Calculated properties

V2N (divanadium nitride) (P-31m), Cd diffusion by exchange with a vacancy, at a V lattice site with a paired V vacancy, rich limits bounded by the pure elements or by spontaneously forming vacancies, no competing compounds included by optB86b-vdW on r²SCAN geometries (remark: the same calculation in r2SCAN missed its lab check; diffusion in real samples may be far faster) -> activation energy of diffusion with equilibrium vacancies, V-rich 5.13 eV, activation energy of diffusion with equilibrium vacancies, N-rich 3.48 eV
ZrC (Fm-3m), Sb migration by the vacancy mechanism, on C's site, paired with a vacancy of C, rich limits set by the pure elements or spontaneous vacancies, ignoring other compounds by r2SCAN (remark: this method missed its lab check; diffusion in real samples may be far faster) -> activation energy of diffusion with equilibrium vacancies, Zr-rich 3.27 eV, activation energy of diffusion with equilibrium vacancies, C-rich 4.42 eV
TiSi2 (titanium disilicide) (Cmcm), Rh diffusion by exchange with a vacancy, on the Si site, paired with a V_Si, axes a < c < b, rich limits from the pure elements or spontaneous vacancy formation, competing phases ignored by optB86b-vdW on r²SCAN geometries (remark: the same calculation in r2SCAN missed its lab check; diffusion in real samples may be far faster) -> activation energy of diffusion with equilibrium vacancies, Ti-rich 1.26 eV, activation energy of diffusion with equilibrium vacancies, Si-rich 2.11 eV
W2C (tungsten hemicarbide) (P-31m), Ge diffusion by exchange with a vacancy, W-substitutional, in a pair with V_W, rich limits at Δμi = 0 or zero vacancy formation energy, whichever is reached first, without other compounds by r2SCAN (remark: this method missed its lab check; diffusion in real samples may be far faster) -> activation energy of diffusion with equilibrium vacancies, W-rich 3.20 eV, activation energy of diffusion with equilibrium vacancies, C-rich 3.16 eV